DFT results

Calculations on LiSn3Se4 [I4/mmm] with r²SCAN+rVV10 yield a shear modulus of elasticity of 25 GPa and an elastic modulus (E) of 65 GPa.

With r²SCAN, we obtain for PrCuSe2 [P21/c] a shear modulus of elasticity of 34 GPa and an elastic modulus (E) of 87 GPa.

Calculations on Cu3Ge [Pm-3m] with r²SCAN yield a shear modulus of elasticity of 51 GPa and an elastic modulus (E) of 136 GPa.

With r²SCAN, we obtain for the Fe-Co-Ni compound FeCoNi3 [Cmcm] a shear modulus of elasticity of 98 GPa and an elastic modulus (E) of 254 GPa.

With r²SCAN, we obtain for NiAl3 [Pnma] a shear modulus of elasticity of 74 GPa and an elastic modulus (E) of 185 GPa. Experiment gives it a Young's modulus of 143 GPa.

Calculations on Cu6AuGe (copper gold germanide) [P-6m2] with r²SCAN yield a shear modulus of elasticity of 45 GPa and an elastic modulus (E) of 123 GPa.

With r²SCAN, we obtain for the Pd-Pt compound Pd2Pt3 [I4/mmm] a shear modulus of elasticity of 63 GPa and an elastic modulus (E) of 173 GPa.

With r²SCAN, we obtain for the Sr-Pt-Al compound SrPt3Al2 [P6/mmm] a shear modulus of elasticity of 75 GPa and an elastic modulus (E) of 192 GPa.

With r²SCAN+rVV10, we obtain for C5H7ON3S·3H2O [P-1] a shear modulus of elasticity of 6 GPa and an elastic modulus (E) of 17 GPa.

With r²SCAN+rVV10, we obtain for Hg2CdTe2S [P3m1] a shear modulus of elasticity of 13 GPa and an elastic modulus (E) of 37 GPa.

With r²SCAN+rVV10, we obtain for the Ba-Au compound BaAu [Pnma] a shear modulus of elasticity of 14 GPa and an elastic modulus (E) of 38 GPa.

With r²SCAN, we obtain for NbRhSi (niobium rhodium silicide) [Pnma] a shear modulus of elasticity of 125 GPa and an elastic modulus (E) of 319 GPa.

With r²SCAN, we obtain for Tl3TaSe2S2 [Fmm2] a shear modulus of elasticity of 8 GPa and an elastic modulus (E) of 21 GPa.

Calculations on CuSeO3 [P-1] with r²SCAN yield a shear modulus of elasticity of 18 GPa and an elastic modulus (E) of 43 GPa.

Calculations on RbGeIO6 [P312] with r²SCAN yield a shear modulus of elasticity of 31 GPa and an elastic modulus (E) of 80 GPa.

With r²SCAN, we obtain for the La-Y-Ni compound La2YNi [Pnma] a shear modulus of elasticity of 13 GPa and an elastic modulus (E) of 35 GPa.

With r²SCAN, we obtain for LaHf4N6 (lanthanum hafnium nitride) [Cmcm] a shear modulus of elasticity of 136 GPa and an elastic modulus (E) of 339 GPa.

With r²SCAN+rVV10, we obtain for LiCu3TiTe4 (lithium copper titanium telluride) [P-43m] a shear modulus of elasticity of 17 GPa and an elastic modulus (E) of 44 GPa.

With r²SCAN, we obtain for Hf4N [Pm-3m] a shear modulus of elasticity of 85 GPa and an elastic modulus (E) of 216 GPa.

With r²SCAN, we obtain for Ti3MnB4 (titanium manganese boride) [Pmmm] a shear modulus of elasticity of 183 GPa and an elastic modulus (E) of 430 GPa.

Calculations on Cs2NbF6 (cesium niobium fluoride) [P-3m1] with r²SCAN yield a shear modulus of elasticity of 12 GPa and an elastic modulus (E) of 31 GPa.

With r²SCAN, we obtain for 6-MnP4 a shear modulus of elasticity of 126 GPa and an elastic modulus (E) of 294 GPa.

With r²SCAN+rVV10, we obtain for NdVO4 [I41/amd] a shear modulus of elasticity of 42 GPa and an elastic modulus (E) of 115 GPa.

Calculations on Zr2NbGe2 (zirconium niobium germanide) [P4/mbm] with r²SCAN yield a shear modulus of elasticity of 97 GPa and an elastic modulus (E) of 240 GPa.